DFT results

Within TPSS, Ir2P3N (space group P21) is found to have a reciprocal of the direction-averaged inverse hole effective mass of 0.305 m_e.
Within rVV10, a sheet of Sn2NiF6 (space group P-3) (1 layer) is found to have a reciprocal of the direction-averaged inverse hole effective mass of 4.315 m_e and a max. atomic spin moment ms of 1.680 μB.